Calculated properties

r²SCAN gives Sc$_4$Ir$_2$CuZn (R$\bar{3}$m, no. 166) an absorptive part of the interband relative permittivity at 0.5 eV of 37, an absorptive part of the interband relative permittivity at 0.75 eV of 48, an absorptive part of the interband relative permittivity at 1 eV of 28, an absorptive part of the interband relative permittivity at 1.25 eV of 16, an absorptive part of the interband relative permittivity at 1.5 eV of 11 and an absorptive part of the interband relative permittivity at 2 eV of 9.3.
r²SCAN+rVV10 predicts that Y$_6$CTe$_5$ (C2/m, no. 12) has an absorptive part of the interband relative permittivity at 3 eV of 6.0 and an absorptive part of the interband relative permittivity at 5 eV of 11.
r²SCAN+rVV10 predicts that Ni$_2$SbSe$_3$ (R$\bar{3}$m, no. 166) has an absorptive part of the interband relative permittivity at 3 eV of 10 and an absorptive part of the interband relative permittivity at 5 eV of 4.6.
r²SCAN gives MgHf$_2$Nb$_3$N$_6$ (C2/m, no. 12) an absorptive part of the interband relative permittivity at 3 eV of 7.8 and an absorptive part of the interband relative permittivity at 5 eV of 4.8.
r²SCAN gives Ta$_4$V$_2$Si$_5$ (Ibam, no. 72) an absorptive part of the interband relative permittivity at 0.5 eV of 76, an absorptive part of the interband relative permittivity at 0.75 eV of 52, an absorptive part of the interband relative permittivity at 1 eV of 37, an absorptive part of the interband relative permittivity at 1.25 eV of 29, an absorptive part of the interband relative permittivity at 1.5 eV of 25 and an absorptive part of the interband relative permittivity at 2 eV of 18.
r²SCAN+rVV10 gives RbCuZrTe2S (Cmcm, no. 63) an absorptive part of the interband relative permittivity at 3 eV of 4.0 and an absorptive part of the interband relative permittivity at 5 eV of 6.9.
r²SCAN+rVV10 predicts that vacancy-ordered double perovskite Cs2PdI6 has an absorptive part of the interband relative permittivity at 3 eV of 4.7 and an absorptive part of the interband relative permittivity at 5 eV of 0.03.
r²SCAN gives Y$_6$Ir$_5$Al$_7$ (P6$_3$/mcm, no. 193) an absorptive part of the interband relative permittivity at 3 eV of 11 and an absorptive part of the interband relative permittivity at 5 eV of 8.1.
r²SCAN+rVV10 predicts that Ba$_4$Pt$_2$I (R$\bar{3}$m, no. 166) has an absorptive part of the interband relative permittivity at 0.5 eV of 13, an absorptive part of the interband relative permittivity at 0.75 eV of 16, an absorptive part of the interband relative permittivity at 1 eV of 14, an absorptive part of the interband relative permittivity at 1.25 eV of 17, an absorptive part of the interband relative permittivity at 1.5 eV of 11 and an absorptive part of the interband relative permittivity at 2 eV of 3.2.
r²SCAN gives Ca6Ir5Al7 (P63/mcm) an absorptive part of the interband relative permittivity at 0.5 eV of 75, an absorptive part of the interband relative permittivity at 0.75 eV of 44, an absorptive part of the interband relative permittivity at 1 eV of 28, an absorptive part of the interband relative permittivity at 1.25 eV of 18, an absorptive part of the interband relative permittivity at 1.5 eV of 16 and an absorptive part of the interband relative permittivity at 2 eV of 15.
r²SCAN predicts that Y$_2$Pt$_3$Cu (P6$_3$/mmc, no. 194) has an absorptive part of the interband relative permittivity at 0.5 eV of 49, an absorptive part of the interband relative permittivity at 0.75 eV of 57, an absorptive part of the interband relative permittivity at 1 eV of 41, an absorptive part of the interband relative permittivity at 1.25 eV of 28, an absorptive part of the interband relative permittivity at 1.5 eV of 22 and an absorptive part of the interband relative permittivity at 2 eV of 25.
r²SCAN gives ZrZn11 (I41/amd) an absorptive part of the interband relative permittivity at 0.5 eV of 83, an absorptive part of the interband relative permittivity at 0.75 eV of 50, an absorptive part of the interband relative permittivity at 1 eV of 34, an absorptive part of the interband relative permittivity at 1.25 eV of 34, an absorptive part of the interband relative permittivity at 1.5 eV of 34 and an absorptive part of the interband relative permittivity at 2 eV of 40.
r²SCAN gives SrMg$_2$InSn$_2$ (P$\bar{3}$m1, no. 164) an absorptive part of the interband relative permittivity at 0.5 eV of 31, an absorptive part of the interband relative permittivity at 0.75 eV of 25, an absorptive part of the interband relative permittivity at 1 eV of 27, an absorptive part of the interband relative permittivity at 1.25 eV of 32, an absorptive part of the interband relative permittivity at 1.5 eV of 35 and an absorptive part of the interband relative permittivity at 2 eV of 34.
r²SCAN predicts that Y$_8$Si$_5$As (I$\bar{4}$, no. 82) has an absorptive part of the interband relative permittivity at 0.5 eV of 17, an absorptive part of the interband relative permittivity at 0.75 eV of 18, an absorptive part of the interband relative permittivity at 1 eV of 20, an absorptive part of the interband relative permittivity at 1.25 eV of 28, an absorptive part of the interband relative permittivity at 1.5 eV of 21 and an absorptive part of the interband relative permittivity at 2 eV of 15.
r²SCAN predicts that Mg$_3$Pd$_2$Ag$_2$ (C2/m, no. 12) has an absorptive part of the interband relative permittivity at 3 eV of 5.3 and an absorptive part of the interband relative permittivity at 5 eV of 3.5.
r²SCAN predicts that Cu$_5$Al (P$\bar{6}$2m, no. 189) has an absorptive part of the interband relative permittivity at 3 eV of 6.6 and an absorptive part of the interband relative permittivity at 5 eV of 6.5.